Simulation summary

r²SCAN+rVV10 gives Ge4Zn2O4Br3Cl (P1) (P = 2 GPa) an average volume per atom of 17.4 Å³ per atom.

r²SCAN+rVV10 gives COS (R3m) (+2% biaxial strain in the (10-10) plane, other dimensions held) (remark: doubtful) a reciprocal of the direction-averaged inverse hole effective mass of 3.503 mₑ.

PBEsol predicts that NiBaS2O8 (R-3) (fixed BaNiSe2O8 cell) has a highest spin magnetic moment among all atomic sites of 1.635 μB and a median photon energy of the optical transitions of 10.12 eV.

rVV10 predicts that C6H5BrN2 (P-1) (remark: doubtful) has an electron effective mass of 5.53 mₑ.

PBEsol predicts that Na2ThAs2 (P-3m1) has a Hill-averaged shear modulus G_H of 27.76 GPa, an E_VRH of 69.02 GPa, a C11 of 95.72 GPa, a C12 of 29.06 GPa and a C13 of 27.56 GPa.

HSE06 gives VSr2GeO6 (Fm-3m) (remark: doubtful: the cells may differ in a second way, such as a distortion that only some of them made, so their differences needn't come from the stated change) a computed energy band gap of 0.00 eV.

vdW-DF-C09 predicts that Al9NiRu2Cu4 (P4mm) has a computed energy band gap of 0.00 eV.

HSE03 gives Mo4Ti5 (P-3m1) (-2.4% isotropic strain within the (10-10) plane) a computed energy band gap of 0.00 eV.

r2SCAN gives Hg3MgSe4 (Pc) (+2% [001] uniaxial strain) a longest Hg bond length in the first coordination shell of 2.698 Å and an average lateral strain of -0.725 %.

r2SCAN predicts that RuNi3Nb8 (C2/m) has an average volume per atom of 15.8 Å³ per atom.

SevenNet-0 (machine-learned potential) gives PbLi2PH (Cmcm) (remark: doubtful: it relaxed to a cell whose proportions differ from the given one's by over 8%) a heat of formation of -0.23 eV/atom.

MACE-MPA-0 (machine-learned potential) gives PbHgS2 (P-4m2) a lowest Γ-point phonon frequency excluding acoustic modes (imaginary reported as negative) of 21.49 cm-1.

vdW-DF2 gives Ni2Rh3Mo5 (Cm) (P = 10 GPa) an electronic density of states near the Fermi level (within about 0.2 eV) of 0.898 states/eV per atom.

AM05 predicts that Ni3Mg2As (R-3m) has an electronic density of states near the Fermi level (within about 0.2 eV) of 0.531 states/eV per atom.

PET-OMat-S (machine-learned potential) gives Hf2GaN (R-3m) (-0.5% uniaxial strain along [11-20]) an average volume per atom of 15.6 Å³ per atom.

PBEsol predicts that zinc telluride (P63/mmc) has an a of 4.480 Å, a cell length c of 6.475 Å, a ρ of 5.696 g/cm³ and an average distance from each atom to its closest neighbor of 2.586 Å. In the lab, ZnTe (cubic, F-43m) shows a density of 5.51 g/cm³ (298 K).